Crystal	Symmetry	Case	Method	Computed Eg [eV]
MgAg2GeSe4(100)	No. 82	film thickness 5.9 Å	HISS	2.95